Calculated properties

Formula	Space group	Case	Theory	Result	experiment
Lu3B5O12	Pmna, #53	(100) facet	DFT-r2SCAN	specific surface energy 1.45 J m⁻²	-
NdB2C2	P4/mbm, #127	-	DFT-r2SCAN	ρ(300 K) 16.1 uOhm cm	-
BaMoF8	P422	element: F	an NMR calculation (GIPAW in r2SCAN-L, calibrated on measured shifts)	mean ¹⁹F NMR shift 215 ppm	-
Sr3Nb4O8Te	P21/m, #11	temperature: 300	Boltzmann equation in r2SCAN	mean fractional phonon linewidth ⟨Γ/ω⟩ at T = 300 K from r²SCAN 0.9 %; relative coherence contribution to the lattice thermal conductivity at 300 K (BTE, r2SCAN) 3.50 %	-
MnTiO4	Pmc21, #26	-	r2SCAN+U	bulk elastic modulus 134 GPa	-
Ti7O11	C2/m, #12	-	DFT-r2SCAN	bulk elastic modulus 179 GPa	-
Li2ScHO2	P-3m1, #164	-	DFT-HSE06	calculated minimum vertical gap between the valence and conduction bands 4.95 eV	-
BaGe2P2	R-3m, #166	-	DFT-r2SCAN	crystallographic density Dx 4.83 g/cm3; signed distance to the hull of all other phases (positive above) 213 meV per atom; crystal binding energy relative to isolated atoms 3.73 eV atom⁻¹; density of states at the Fermi level 0.05 per eV per atom	BaGe2P2 (P42mc): density = 4.6 g/cm³ (single crystal, measured density)